Task: estimate the r2SCAN result for an extra Cl atom in amorphous Ru70Ta30 (mean over cells, at the highest saddle of the easiest endless path) (remark: a learned potential made the glass).
Answer: distance from Cl to the nearest host atom 2.26 Å and coordination number of Cl 7